Simulation summary

With r²SCAN+rVV10, we obtain for the band of the skeletal bend at N bonded to two C and two Ru (mixed with the skeletal bend at Ru bonded to N and 9 Ru; the 3rd highest in wavenumber of 3 such; one mode per cell) at the reacting site before the step NMe2* → NMe* + CH3* (earlier: NMe2 is adsorbed alone) on uncovered (0001) face of ruthenium (1.0 nm² cell) (remark: not checked against measurements) an infrared band strength per cell for out-of-plane polarisation of 0.2 km/mol.